{"compound": "orthorhombic HfO₂", "space_group": "Pca2₁", "system": "titanium substituting for hafnium next to an oxygen vacancy (Ti(Hf)–V(O)), charge +1, spin 1/2, on the O site with 4 Hf at a mean 2.18 Å, about C1 symmetry, nucleus: Hf with 7 O at 2.03 to 2.26 Å, 3.36 Å from the atom with the most spin", "method": "PBEsol on HSE06 geometries", "remark": "the electron may be partly the host's own", "net unpaired spin inside the atomic Voronoi polyhedron [electrons]": 0.006}